Computed values

crystal	space group	system	method	remark	result
calcium gallate	Cmcm	-	r2SCAN meta-GGA	-	ρ_calc 5.56 g/cc; energy above the convex hull of competing phases 48 meV per atom; cohesive energy (E_coh) 5.11 eV per atom
ilmenite magnesium metatitanate	-	neutral O vacancy	r2SCAN meta-GGA	-	vacancy-induced change in total magnetic moment 0.00 μ_B
GeAs2Te5	Pnma	-	r2SCAN+rVV10	-	volume 37.2 Å³ per atom
Hg8Cd7PdO16 (-122)	P-1	-	r2SCAN meta-GGA	-	specific surface energy 0.50 J m⁻²
Sc2NiAs	Cmcm	-	r2SCAN meta-GGA	-	calculated VBM–CBM gap 0.00 eV
CsSi21As3	P-31m	-	r2SCAN meta-GGA	-	calculated VBM–CBM gap 0.00 eV
Cu2HgZn3Al2Te8	C2	-	HSE06 hybrid DFT	-	calculated Eg^SOC 1.53 eV
YHf3N4Te2	P-3m1	-	a learned potential, on a structure that the potential relaxed and DFT didn't	-	mean atomic volume of the structure optimised with a machine-learned potential and not with DFT 17.12 Å³ per atom; MLIP formation energy (MLIP-relaxed structure, no DFT relaxation) -1.584 eV per atom; MLP-predicted formation energy with respect to competing phases for a structure relaxed by the MLP only, without DFT 92 meV per atom
K4Ti9Sb6Te6	R-3m	-	r2SCAN+rVV10	-	volume 26.9 Å³ per atom
Ba4AsTe2Br	I4/mmm	-	r2SCANh	-	calculated smallest direct band-gap energy Eg,dir 1.60 eV; calculated Eg^SOC 1.48 eV; ρ_calc 4.78 g/cc; energy above the convex hull of competing phases 24 meV per atom
HfZnGa2	P42/mmc	-	r2SCAN meta-GGA	-	total magnetic moment per atom 0.00 μB/atom
VAuB	Cmcm	-	r2SCAN meta-GGA	-	E_form -0.44 eV per atom
KTaO2	P63/mmc	-	HSE06 hybrid DFT	-	calculated smallest direct band-gap energy Eg,dir 1.94 eV; calculated Eg^SOC 1.93 eV; ρ_calc 8.38 g/cc; energy above the convex hull of competing phases 166 meV per atom
Mg3CdV4F16	Cmm2	-	r2SCAN+U	the magnetic order is undecided	largest atom-resolved magnetic moment 2.28 μ_B; saturation magnetisation μ_0M_s 0.24 T; ferromagnetic stabilization energy relative to the lowest competing magnetic order 0.0 meV per magnetic atom
Hf12O23	Cm	neutral Hf vacancy, Hf-rich	r2SCAN meta-GGA	-	formation enthalpy 3.57 eV
Li4CuGa2SbS8	P-42m	-	HSE06 with spin-orbit coupling	-	calculated VBM–CBM gap 1.78 eV